r2SCAN+rVV10 gives a freestanding (111)-oriented ZrO₂ thin film 8 cation layers thick, cut from the ferroelectric orthorhombic Pca2_1 phase (polar c axis, 46 Å² surface cell with 4 H₂O adsorbed per face and 1 H⁺ moved from the P+ face to the P− face) (remark: not checked against measurements) an avg. OH–cation bond length (CN 2, negative polar face) of 2.22 Å, an average Bader charge of OH coordinated to 2 cations on the negatively polarized surface of -0.71 e, a mean Bader charge of H2O bound to no cations (at the polarization's negative face) of -0.01 e, a mean M–(μ_1-H₂O) distance on the P− side of 2.36 Å and a mean q_Bader of H₂O bound to 1 cation (P− surface) of 0.00 e.

r2SCAN+rVV10 predicts that a substrate-free Hf₀.₅Zr₀.₅O₂ film 5 cation layers thick, cut parallel to the (1̄11) plane of the monoclinic P21/c crystal (alternating Hf and Zr planes, 5 H₂O adsorbed per 44 Å² cell on each surface) (remark: not checked against measurements; some molecules are loosely bound and turn easily; sensitive to the arrangement of H) has an average bond length of OH bonded to 2 cations on the surface with the lower vacuum level of 2.20 Å, a ⟨q_Bader⟩ for OH coordinated by 2 cations on the lower-E_vac surface of -0.69 e, a mean Bader charge of H2O bound to no cations (at the face with the lower vacuum level) of -0.01 e, an average bond length of H₂O bonded to 1 cation on the surface with the lower vacuum level of 2.33 Å and an average partial charge (Bader) on H₂O attached to 1 cation on the face where the vacuum level is lower of 0.00 e.

r2SCAN+rVV10 predicts that a freestanding (111)-oriented HfO₂ thin film 5 cation layers thick, cut from the ferroelectric orthorhombic Pca2_1 phase (biaxially strained by +1.5%, positive and negative faces capped with OH⁻ and H⁺ respectively, 1 of each per 46 Å² cell, polar axis [001]) (remark: not checked against measurements) has an avg. OH–cation bond length (CN 2, negative polar face) of 2.20 Å and an average Bader charge of OH coordinated to 2 cations on the negatively polarized surface of -0.70 e.